{"formula": "aluminum arsenide (AlAs)", "case": "zinc replacing aluminum, charge -1", "xc": "HSE06", "radial distance R of the 4 nearest As atoms from Zn [Å]": 2.46, "force constant k of the Zn–As stretch (4 nearest As atoms) [eV/Å²]": 4.4}
{"formula": "clean NiO(100) surface", "case": "etch step *Ni + *OH + HCl(g) → *Ni-Cl + H2O(g) (HCl turning OH into H2O; once the site has reacted with 1 HCl), 1.38 nm² cell", "xc": "r²SCAN+rVV10", "remark": "not checked against measurements; no Hubbard U", "adsorption energy before reaction (negative if bound) [eV]": -0.63, "energy of the separated products relative to the separated reactants [eV]": 0.01, "energy of the adsorbed products relative to the separated reactants, before desorption [eV]": -0.03, "desorption energy of the volatile product [eV]": 0.04}
{"formula": "gaseous Cu(acac)(PF3)", "case": "name: (acetylacetonato)(trifluorophosphine)copper", "xc": "binary-encounter-Bethe (BEB) theory on Hartree-Fock orbitals with an ωB97M-V threshold", "remark": "not checked against measurements; Hartree-Fock's electronic state may differ from DFT's", "peak value of the total electron ionisation cross-section Q_ion [Å²]": 20.4, "electron ionization (EI) cross-section peak energy [eV]": 102}
{"formula": "gas-phase ion-pair dissociation e⁻ + ScHCl2 → ScHCl⁺ + Cl⁻ + e⁻", "xc": "ωB97M-V//ωB97X-D3(BJ)", "remark": "not checked against measurements", "thermochemical threshold at 0 K [eV]": 8.53}
{"formula": "β-Si3N4(0001) with 6.0 NH2 and 6.0 NH per nm²", "case": "N atom (in C2H9N2Si; bonded to 2 C and Si) of the adsorbed product of the step N-SiH(NMe2)2* + NH3 → N-SiH(NH2)(NMe2)* + HNMe2 (earlier: SiH(NMe2)3 binds at N-H and loses NMe2 as HNMe2), coverage 0.67 per nm²", "xc": "r²SCAN on r²SCAN+rVV10 geometries", "remark": "the product may have lower forms", "Bader effective charge of nitrogen in the ground state [e]": -1.55, "Bader charge of N with the core hole (hole charge included) [e]": -1.33, "adsorbate's uptake of Bader electrons in response to core ionisation (overstates the charge transfer)": 0.11}
{"formula": "hydroxylated monoclinic ZrO2 (-111) surface with a bridging OH density of 4.5 nm⁻²", "case": "HfCl4 adsorbed on a full inhibitor layer of butanethiol (bound by BuSH + OH* → C4H9S* + H2O; 3.0 per nm²), 1.33 nm² cell", "xc": "r²SCAN+rVV10", "shortest chlorine–zirconium distance, from the molecule to the surface [Å]": 2.64, "shortest hafnium–oxygen distance, from the molecule to the surface [Å]": 2.14, "minimum Hf(molecule)–S(inhibitor) distance [Å]": 2.51, "Hf height of the precursor above the pristine layer's top heavy atom [Å]": -3.4, "net QTAIM (Bader) charge of the adsorbed species [e]": -0.19}
{"formula": "hydrogenated amorphous SiC with 42 atomic percent hydrogen (simulated as Si40C44H60)", "case": "one Xe atom, at one cell's lowest site, centred 2.51 Å from the nearest atom of the undisturbed glass, closest contact Xe to H 2.63 Å", "xc": "r²SCAN+rVV10", "remark": "not checked against measurements; the glass is a bond-switching model", "solution energy (relative to the free gas, negative if bound) [eV]": 0.10, "ZPE correction to E_sol [eV]": 0.01}
{"formula": "yttrium germanide (Y3Ge4)", "sg": "Cmcm, No. 63", "case": "r2SCAN structure, axes a < b < c", "xc": "HSE06", "Sharvin conductance per unit area through the (001) plane [×10¹⁵ S/m²]": 0.274, "Sharvin conductance per unit area through the (100) plane [×10¹⁵ S/m²]": 0.290, "Sharvin conductance per unit area through the (010) plane [×10¹⁵ S/m²]": 0.224, "Sharvin conductance per unit area through the (110) plane [×10¹⁵ S/m²]": 0.284, "Sharvin conductance per unit area through the (101) plane [×10¹⁵ S/m²]": 0.288, "Sharvin conductance per unit area through the (011) plane [×10¹⁵ S/m²]": 0.231}
{"formula": "monoclinic (P21/c) Hf0.5Zr0.5O2 with Gd on 12.5% of the cation sites, Ce on 6.25% of the cation sites and compensating vacancies on 3.12% of the O sites", "case": "stress-free, one quasi-random Hf13Zr13Gd4Ce2O62 cell", "xc": "HSE06 on r²SCAN+rVV10 geometries", "remark": "not checked against measurements; the polar phase is strongly distorted; a more distorted form of the stress-free polar phase is lower", "energy difference from the polar Pca2_1 phase, E − E(Pca2_1) [meV per formula unit]": -16.1}
{"formula": "reaction Ir(EtCp)(chd)* → Ir(chd)* + (EtCp)* on Ir(111) precovered with 1.2 (EtCp) per nm²", "case": "1.61 nm² cell, chd: 1,3-cyclohexadiene", "xc": "r²SCAN+rVV10//rev-vdW-DF2", "remark": "the same calculation in rev-vdW-DF2 missed its lab check on clean surfaces' barriers; any barrier to entering the layer is left out; DFT didn't follow the whole path; the saddle is mainly another motion than the bond's breaking", "transition-state energy relative to the gas-phase reactant [eV]": -0.70}
{"formula": "gas-phase dissociation SbH2(SiMe3)⁺ → SbH(SiMe3) + H⁺", "xc": "ωB97M-V//ωB97X-D3(BJ)", "remark": "not checked against measurements", "dissociation energy at 0 K [eV]": 8.41}
{"formula": "bare m-WO3(001) surface", "case": "ordered monolayer of the thiol C18H38S (R-SH → RS* + H*, R = octadecyl, H* on a surface anion)", "xc": "optB88-vdW on rev-vdW-DF2 geometries", "remark": "this kind of calculation missed its lab check; at one density or more, protons moved, so the layer isn't quite the equation's product", "surface density that minimises the energy per molecule, of the two values 1.84 and 3.69 [molecules/nm²]": 3.69}
{"formula": "decomposition of adsorbed SiCl3N(C(CH3)(NCH3))(CH3) to adsorbed SiCl2N(C(CH3)(NCH3))(CH3) and an adsorbed chlorine atom on the silicon-terminated (111) surface of NiSi2", "xc": "r²SCAN+rVV10//rev-vdW-DF2", "remark": "not checked against measurements; a lower, chelated state may have been missed", "ΔEr (each adsorbed species calculated separately) [eV]": -1.30}
{"formula": "In(SH)⁻ formation through loss of neutral SH in DEA to gaseous In(SH)2", "xc": "ωB97M-V//ωB97X-D3(BJ)", "remark": "not checked against measurements", "thermochemical threshold at 0 K [eV]": 0.96}
{"formula": "gas-phase reaction SiMe3(acac) → SiMe3 + acac", "case": "acac: acetylacetonato", "xc": "ωB97M-V//PBE0-D3(BJ)", "remark": "not checked against measurements", "bond strength as the dissociation enthalpy at T = 298 K [kJ/mol]": 415.0, "G(products) − G(reactants) at 298 K and 1 bar [kJ/mol]": 358, "G(products) − G(reactants) at 500 K and 1 bar [kJ/mol]": 317, "G(products) − G(reactants) at 700 K and 1 bar [kJ/mol]": 276}
{"formula": "OH-terminated amorphous Al2O3 (7.2 OH nm⁻²)", "case": "full inhibitor layer of (dimethylamino)dimethyl(octyl)silane (bound by SiMe2(nOct)(NMe2) + H* → SiC10H23* + C2H7N), 1.11 nm² cell, 2.7 molecules per nm²", "xc": "r²SCAN+rVV10", "remark": "one patch of a glass that a learned potential made; the slab has a lower form", "diameter of the largest hole left once the weakest-bound molecule is removed [Å]": 1.2, "A_vdW/A_surface, with A_vdW the area covered by the molecules' van der Waals spheres": 1, "largest opening diameter [Å]": 0.2, "average elevation of the molecules' outermost atoms above the surface [Å]": 8.6}